Calculated properties

La2MnAl8 (space group P4/mmm); MACE-MPA-0 (machine-learned potential); lowest optical-branch frequency at the BZ center (negative for an imaginary mode): 91.33 cm-1
GaCN2 (space group P63/mmc); PET-OMAD-S (machine-learned potential); lowest optical-branch frequency at the BZ center (negative for an imaginary mode): 76.21 cm-1